A Hf atom (bonded to 4 Cl, and to 2 F of the surface) of intact adsorbed HfCl4 on amorphous HfO2 with 6.7 F per nm² (coverage 0.84 per nm²) was studied in PBEsol ΔSCF on r2SCAN+rVV10 geometries (remark: its lab check passed, but had no case like this; one small patch, and a learned potential made the glass; the surface is metastable, as it has a lower form; a bond of the surface opens; less sure for a transition metal in a compound), where its Hf 4f7/2 binding energy shift relative to the substrate peak equals 0.86 eV.